With HISS, we obtain for CdSbP(100) surface (C2, #5) (film 8.8 angstroms in thickness) a calculated E_g of 1.35 eV. Calculations on a P-on-Sb substitution (next to 4 In) in Ga3In3As4Sb2 (Pmm2, #25) (site fraction 1/4) with SevenNet-0 (machine-learned potential) yield a substitution energy of -0.27 eV. Calculations on AlIn5As6 (P-1, #2) with HSE06 hybrid DFT yield an average DOS within approximately ±0.4 eV of the Fermi level of 0.435 states/eV per atom. Calculations on Pd2YMg (P4/mmm, #123) with DFT (PBEsol) yield a Debye temperature (elastic) of 269.4 K. Calculations on a Ru-on-Sn substitution in 2H-stannic sulfide (site fraction 1/9) with PBEsol+DMFT yield a largest persistent d-electron local moment in the paramagnet of 1.325 μ_B and a maximum instantaneous local moment of a d shell of 1.897 μ_B. Calculations on a neutral Ag vacancy in Ag2MnSbSe4 (Pmn21) (32-atom cell) with r2SCAN+rVV10 yield an average DOS within approximately ±0.4 eV of the Fermi level of 0.208 states/eV per atom, a spin polarization P close to the Fermi level of 8.63 %, a total spin magnetic moment of the cell of 17.15 μ_B and a maximum local spin moment of 4.328 μ_B. With HSE06 hybrid DFT, we obtain for neutral antisite Te on the Se sublattice (site 2 of 2) in ordered CdS0.25Se0.5Te0.25 (Pma2, #28) (calculated in a cell of 32 atoms) a mean radial displacement of the defect's first coordination shell (positive outward) of 0.133 angstrom and a largest displacement of a host atom of 0.140 angstrom. Calculations on Mn4MoV5(101) surface (P4/mmm, #123) (film 5.6 angstroms in thickness) with DFT (PBEsol) yield an E_surf of 3.62 J m⁻².